Simulation summary

## Cd₂Mg₃SSe₄ (R3m, #160)
r2SCAN meta-GGA results
ρ: 4.036 g cm⁻³
nearest-neighbor distance averaged over all atoms: 2.554 angstrom
a-axis lattice constant: 4.224 angstrom
lattice parameter c: 51.58 angstrom
average nearest-neighbor distance at the 4-coordinate Mg site: 2.565 angstrom

## Heusler ScCu2In (Fm-3m), -1% biaxial strain in the (001) plane
r2SCAN meta-GGA results
ρ: 7.461 g cm⁻³
nearest-neighbor distance averaged over all atoms: 2.748 angstrom
minimum first-shell distance around In: 2.748 angstrom
longest In–neighbour distance in the first coordination sphere: 2.748 angstrom
ε⊥ (normal to the (001) plane): 1.215 %

## AgAlO2 (I-42d)
HSE06 hybrid DFT results
ρ: 5.434 g cm⁻³
nearest-neighbor distance averaged over all atoms: 1.923 angstrom
a-axis lattice constant: 4.988 angstrom
lattice parameter c: 8.195 angstrom
average nearest-neighbor distance at the 4-coordinate Ag site: 2.409 angstrom

## CoSc₂ (I4/mcm, #140)
DFT (PBEsol) results
ρ: 4.616 g cm⁻³
nearest-neighbor distance averaged over all atoms: 2.674 angstrom
a-axis lattice constant: 6.214 angstrom
lattice parameter c: 5.547 angstrom
average nearest-neighbor distance at the 15-coordinate Sc site: 3.136 angstrom
measured: a = 6.374, c = 5.616 Å (CuAl2 type)

## Ti₆IrBi (Pm3̄, #200), +0.5% biaxial strain in the (001) plane
r2SCAN meta-GGA results
ρ: 8.396 g cm⁻³
nearest-neighbor distance averaged over all atoms: 2.523 angstrom
minimum first-shell distance around Ti: 2.395 angstrom
longest Ti–neighbour distance in the first coordination sphere: 2.420 angstrom
ε⊥ (normal to the (001) plane): -0.379 %

## CaCdOS (P6₃mc, #186)
r2SCAN meta-GGA results
ρ: 4.261 g cm⁻³
nearest-neighbor distance averaged over all atoms: 2.278 angstrom
a-axis lattice constant: 3.839 angstrom
lattice parameter c: 12.24 angstrom
average nearest-neighbor distance at the 3-coordinate S site: 2.541 angstrom

## CaGa₂Sb₂O₇ (R32, #155)
HSE06 hybrid DFT results
ρ: 4.614 g cm⁻³
nearest-neighbor distance averaged over all atoms: 1.907 angstrom
a-axis lattice constant: 5.348 angstrom
lattice parameter c: 23.32 angstrom
average nearest-neighbor distance at the 3-coordinate Sb site: 1.963 angstrom

## Y₂W₂Se₉ (P1̄, #2)
DFT (PBEsol) results
ρ: 6.544 g cm⁻³
nearest-neighbor distance averaged over all atoms: 2.477 angstrom
a-axis lattice constant: 8.434 angstrom
unit-cell parameter b: 8.787 angstrom
lattice parameter c: 9.075 angstrom
average Se-site bond length (first coordination sphere): 2.478 angstrom

## BaPbSe3 (C2/m)
HSE06 hybrid DFT results
ρ: 5.491 g cm⁻³
nearest-neighbor distance averaged over all atoms: 2.678 angstrom
a-axis lattice constant: 14.01 angstrom
unit-cell parameter b: 10.83 angstrom
lattice parameter c: 4.637 angstrom
lattice angle β of the conventional cell: 91.16 deg

## Sr₂BiSbO₆ (C2/m, #12)
HSE06 hybrid DFT results
ρ: 6.798 g cm⁻³
nearest-neighbor distance averaged over all atoms: 2.126 angstrom
a-axis lattice constant: 10.14 angstrom
unit-cell parameter b: 5.912 angstrom
lattice parameter c: 5.954 angstrom
lattice angle β of the conventional cell: 124.5 deg

## SbAl₃BAs₅ (R3m, #160)
r2SCAN meta-GGA results
ρ: 4.284 g cm⁻³
nearest-neighbor distance averaged over all atoms: 2.373 angstrom
a-axis lattice constant: 3.884 angstrom
lattice parameter c: 52.37 angstrom
average nearest-neighbor distance at the 4-coordinate Sb site: 2.818 angstrom

## Ni4AuSn3 (P4/mmm)
r2SCAN meta-GGA results
ρ: 10.93 g cm⁻³
nearest-neighbor distance averaged over all atoms: 2.668 angstrom
a-axis lattice constant: 4.406 angstrom
lattice parameter c: 6.164 angstrom
average Sn-site bond length (first coordination sphere): 2.735 angstrom